First-principles data

Cu2NF (P-4m2, no. 115) by GGA-PBE → softest optical mode frequency at q = 0 (negative if unstable) 80.55 cm-1
ZrGeTe4 (Cmc2_1, no. 36), shear strain of +2.25% between the [100] and [001] directions by r2SCAN+D3(BJ) → mean nearest-neighbour distance 2.731 Å, shortest Ge–X distance (X in the first shell) 2.678 Å, distance from germanium to the furthest atom in its first coordination sphere 2.855 Å
ordered Si0.5Ge0.5 (Pm, no. 6), +1.6% axial strain in the [010] direction by GGA-PBE → atomic volume 22.3 Å^3/atom
HfZr2Ti2N5 (R-3m, no. 166), biaxial ε∥ = -2.4%, (0001) plane by r²SCAN → near-Fermi-level density of states (DOS, window half-width ≈ 0.2 eV) 0.361 states/eV per atom